DFT results

optB86b-vdW gives the neutral Pd vacancy in PdMoTi2 (space group Fm-3m) (32-atom cell, μ_i = μ_i(pure element)) (remark: doubtful: it includes the strain energy of another functional's geometry) a defect formation energy of 3.42 eV.
HSE06 gives Bi substituting for Mn in CaMnC2O6 (space group R-3) (1 in 4) a theoretical widest gap near the Fermi level of 2.775 eV, a theoretical gap between filled and empty levels of 0.748 eV, a net spin moment of the cell of 16 μB and a largest spin moment on one atom of 4.625 μB.
PBEsol predicts that a (101)-oriented SnGaMg4 surface (space group P4/mmm) (film thickness 3.8 Å) has a density of states within about 0.2 eV of the Fermi level of 0.546 states/eV per atom.
optB86b-vdW gives a (110)-oriented InCaBr3 surface (space group Cmcm) (film thickness 8.0 Å) a theoretical band gap of 2.97 eV.
HSE06+D3(BJ) predicts that a neutral Se interstitial in Ga2Se3 (space group C2/m) (30-atom cell, Ga-rich) (remark: doubtful: it includes the strain energy of another functional's geometry) has a defect formation energy of 1.77 eV.
r²SCAN predicts that Al4InP3Sb2 (space group Imm2) has an energy of formation of -0.44 eV per atom.
HSE06 predicts that a neutral I antisite on the Br site in Na3BrI2 (space group Immm) (30 atoms/cell) has a theoretical widest gap near the Fermi level of 4.686 eV and a theoretical gap between filled and empty levels of 4.686 eV.
HSE06 gives a neutral Rh antisite on the Al site (8-fold site) in Al4CoRh3 (space group P4/mmm) (32-atom cell, μ_i = μ_i(pure element)) (remark: doubtful: it includes the strain energy of another functional's geometry) a defect formation energy of 3.34 eV.
AM05 gives a neutral Al vacancy (site 5 of 8) in Al8PAs5Sb2 (space group Cm) (32-atom cell, from the pure elements) (remark: doubtful: it includes the strain energy of another functional's geometry) a defect formation energy of 2.46 eV.
r²SCAN predicts that a Fe-for-Mn substitution in Al4Co2Mn (space group R-3m) (1 out of 6) has a substitution energy of 0.57 eV.
HSE06 predicts that Sc3InN4 (space group Cmmm) has a theoretical widest gap near the Fermi level of 1.784 eV and a theoretical gap between filled and empty levels of 1.784 eV.
rVV10 predicts that ordered ZnTe0.25Se0.75 (space group R-3m) has a bulk modulus of 28 GPa.